Computed values

Compound  Symmetry  Functional  Result
C12H8Ca2O6  P21/c  r2SCAN+rVV10  band-gap shift per unit pressure -38.8 meV/GPa; calculated V(dE_g/dV) 1.19 eV; calculated direct band gap deformation potential ∂E_g,dir/∂ln V 0.93 eV; bulk modulus 30.8 GPa
Mg₂Pt₃Sn₂  R3m, No. 160  r2SCAN meta-GGA  λ_dip (reflectance) 460 nm; dip reflectivity R_dip 38 %